DFT results

We ran r2SCAN+SOC on cinnabar (HgS) and found that its energy separation of the spin-split valence bands is 54 meV, its spin-splitting parameter α of the valence band is 0.51 eV Å, its spin-orbit-induced spin splitting in the conduction band is 2 meV and its linear spin-splitting coefficient of the conduction band is 0.16 eV Å. When Na₂BeS₂ (Ibam, No. 72) is calculated with r2SCAN+SOC, the energy separation of the spin-split valence bands is 0.00 meV, the spin-splitting parameter α of the valence band is 0.00 eV Å, the spin-orbit-induced spin splitting in the conduction band is 0.00 meV and the linear spin-splitting coefficient of the conduction band is 0.00 eV Å. We ran r2SCAN+SOC on NZP-type BaTi₄(PO₄)₆ and found that its energy separation of the spin-split valence bands is 0.00 meV, its spin-splitting parameter α of the valence band is 0.00 eV Å, its spin-orbit-induced spin splitting in the conduction band is 0.00 meV and its linear spin-splitting coefficient of the conduction band is 0.00 eV Å. When Fr₄HgBi₂ (R-3m, No. 166) is calculated with r2SCAN+SOC, the energy separation of the spin-split valence bands is 0.00 meV, the spin-splitting parameter α of the valence band is 0.00 eV Å, the spin-orbit-induced spin splitting in the conduction band is 0.00 meV and the linear spin-splitting coefficient of the conduction band is 0.00 eV Å. When Sr₂CaUS₆ (P2₁/c, No. 14) is calculated with r2SCAN+SOC, the energy separation of the spin-split valence bands is 0.00 meV, the spin-splitting parameter α of the valence band is 0.00 eV Å, the spin-orbit-induced spin splitting in the conduction band is 0.00 meV and the linear spin-splitting coefficient of the conduction band is 0.00 eV Å. When BiCuPdS3 (P212121) is calculated with r2SCAN+SOC, the energy separation of the spin-split valence bands is 0.00 meV and the spin-orbit-induced spin splitting in the conduction band is 86 meV. When Ba3In2O5Se (P4/mmm) is calculated with r2SCAN+SOC, the energy separation of the spin-split valence bands is 0.00 meV, the spin-splitting parameter α of the valence band is 0.00 eV Å, the spin-orbit-induced spin splitting in the conduction band is 0.00 meV and the linear spin-splitting coefficient of the conduction band is 0.00 eV Å. When BeAl₂S₄ (I-4, No. 82) is calculated with r2SCAN+SOC, the energy separation of the spin-split valence bands is 2 meV and the spin-orbit-induced spin splitting in the conduction band is 0.00 meV. We ran r2SCAN+SOC on α-SrCN₂ and found that its energy separation of the spin-split valence bands is 0.00 meV, its spin-splitting parameter α of the valence band is 0.00 eV Å, its spin-orbit-induced spin splitting in the conduction band is 0.00 meV and its linear spin-splitting coefficient of the conduction band is 0.00 eV Å. When KLiPtBr₆ (P312, No. 149) is calculated with r2SCAN+SOC, the energy separation of the spin-split valence bands is 180 meV and the spin-orbit-induced spin splitting in the conduction band is 30 meV. We ran r2SCAN+SOC on CsTlSiSeS₂ (C2/m, No. 12) and found that its energy separation of the spin-split valence bands is 0.00 meV, its spin-splitting parameter α of the valence band is 0.00 eV Å, its spin-orbit-induced spin splitting in the conduction band is 0.00 meV and its linear spin-splitting coefficient of the conduction band is 0.00 eV Å. When Na₃NiH₅ (Cmcm, No. 63) is calculated with r2SCAN+SOC, the energy separation of the spin-split valence bands is 0.00 meV, the spin-splitting parameter α of the valence band is 0.00 eV Å, the spin-orbit-induced spin splitting in the conduction band is 0.00 meV and the linear spin-splitting coefficient of the conduction band is 0.00 eV Å. When Li₂YBiS₄ (P2/m, No. 10) is calculated with r2SCAN+SOC, the energy separation of the spin-split valence bands is 0.00 meV, the spin-splitting parameter α of the valence band is 0.00 eV Å, the spin-orbit-induced spin splitting in the conduction band is 0.00 meV and the linear spin-splitting coefficient of the conduction band is 0.00 eV Å. We ran r2SCAN+SOC on C₁₂H₁₆NiO₂S₈ (P-1, No. 2) and found that its energy separation of the spin-split valence bands is 0.00 meV, its spin-splitting parameter α of the valence band is 0.00 eV Å, its spin-orbit-induced spin splitting in the conduction band is 0.00 meV and its linear spin-splitting coefficient of the conduction band is 0.00 eV Å. When LaCu₃Se₃ (R-3, No. 148) is calculated with r2SCAN+SOC, the energy separation of the spin-split valence bands is 0.00 meV, the spin-splitting parameter α of the valence band is 0.00 eV Å, the spin-orbit-induced spin splitting in the conduction band is 0.00 meV and the linear spin-splitting coefficient of the conduction band is 0.00 eV Å. We ran r2SCAN+SOC on K₅NbO₅ (C2/c, No. 15) and found that its energy separation of the spin-split valence bands is 0.00 meV, its spin-splitting parameter α of the valence band is 0.00 eV Å, its spin-orbit-induced spin splitting in the conduction band is 0.00 meV and its linear spin-splitting coefficient of the conduction band is 0.00 eV Å. When cubic perovskite KCdF₃ is calculated with r2SCAN+SOC, the energy separation of the spin-split valence bands is 0.00 meV, the spin-splitting parameter α of the valence band is 0.00 eV Å, the spin-orbit-induced spin splitting in the conduction band is 0.00 meV and the linear spin-splitting coefficient of the conduction band is 0.00 eV Å. We ran r2SCAN+SOC on NaLa₂PaO₆ (R3, No. 146) and found that its energy separation of the spin-split valence bands is 83 meV and its spin-orbit-induced spin splitting in the conduction band is 57 meV. We ran r2SCAN+SOC on LiZn₄P₃ (R-3m, No. 166) and found that its energy separation of the spin-split valence bands is 0.00 meV, its spin-splitting parameter α of the valence band is 0.00 eV Å, its spin-orbit-induced spin splitting in the conduction band is 0.00 meV and its linear spin-splitting coefficient of the conduction band is 0.00 eV Å. When CaMg2Ti2O7 (Imm2) is calculated with r2SCAN+SOC, the energy separation of the spin-split valence bands is 0.00 meV and the spin-orbit-induced spin splitting in the conduction band is 0.00 meV. We ran r2SCAN+SOC on MgPtTeO₆ (P-31c, No. 163) and found that its energy separation of the spin-split valence bands is 0.00 meV, its spin-splitting parameter α of the valence band is 0.00 eV Å, its spin-orbit-induced spin splitting in the conduction band is 0.00 meV and its linear spin-splitting coefficient of the conduction band is 0.00 eV Å. We ran r2SCAN+SOC on C₇H₅Cl₂NO₂ (P2₁2₁2₁, No. 19) and found that its energy separation of the spin-split valence bands is 4 meV and its spin-orbit-induced spin splitting in the conduction band is 0.00 meV. When ordered Cd₀.₇₅Zn₀.₂₅O (Cmmm, No. 65) is calculated with r2SCAN+SOC, the energy separation of the spin-split valence bands is 0.00 meV, the spin-splitting parameter α of the valence band is 0.00 eV Å, the spin-orbit-induced spin splitting in the conduction band is 0.00 meV and the linear spin-splitting coefficient of the conduction band is 0.00 eV Å. We ran r2SCAN+SOC on Rb₂PtTeSe (Imm2, No. 44) and found that its energy separation of the spin-split valence bands is 18 meV, its spin-splitting parameter α of the valence band is 0.10 eV Å and its spin-orbit-induced spin splitting in the conduction band is 64 meV.